Within r2SCAN+rVV10, Zn$_2$Nb$_2$Se$_5$ (No. 1) is found to have a V/N of 21.8 Å³ per atom. Within r2SCAN+U, TlFeO2 (R-3c) is found to have a V/N of 16.1 Å³ per atom.